According to r2SCAN+rVV10 shifted to the HSE06 gap, GaK3Se3 (P2_1/c) has a refractive index n_b at 589 nm of 2.12, a principal refractive index at 589 nm (53° from a) of 2.12 and a n(589 nm) at 16° from c of 2.17.

According to r2SCAN+U shifted to the HSE06 gap, Bi2ZnCrO6 (P1) has a refractive index for 589 nm light polarised at an angle of 23° to the b-axis of 2.53, a n(589 nm) at 57° from c of 2.57 and a principal refractive index at 589 nm (31° from a) of 2.80.

According to r2SCAN+rVV10 shifted to the HSE06 gap, Cs2AmO2Cl4 (C2/m) has a n(589 nm) at 39° from c of 1.79, a principal refractive index at 589 nm (48° from a) of 1.84 and a refractive index n_b at 589 nm of 1.89.

According to r2SCAN+rVV10 shifted to the HSE06 gap, BaMgP2Sr (Cmc2_1) has a refractive index for 589 nm light polarised parallel to the a-axis of 3.09, a refractive index n_b at 589 nm of 3.13 and a refractive index n in the crystallographic c direction at λ = 589 nm of 3.14.